crystal; symmetry; functional; result
NaLiAlTi(PO4)3; C2; r2SCAN; "magnitude of the Li quadrupole coupling constant 0.249 MHz; frequency of the uppermost Li NQR line 0.136 MHz; main component Vzz of the EFG tensor at Al -0.63 ×10²¹ V/m²; electric field gradient asymmetry η at the aluminum nucleus 0.73; magnitude of the Al quadrupole coupling constant 2.22 MHz; frequency of the uppermost Al NQR line 0.616 MHz"
Sc2Ru5AlB2; P4/mbm; r2SCAN; "wavelength of the dip in R(λ) 530 nm; R at the reflectance dip 36 %"
La2Zn3Ga4Al; P-4m2; r2SCAN; "R(450 nm) 57 %; R(550 nm) 58 %; R(633 nm) 57 %; R(650 nm) 57 %"
rubidium thallium iodide RbTl2I3; I4/mmm; r2SCAN+rVV10; "average Bader charge of Rb 0.81 e; average Bader charge of Tl 0.60 e; average Bader charge of I -0.67 e"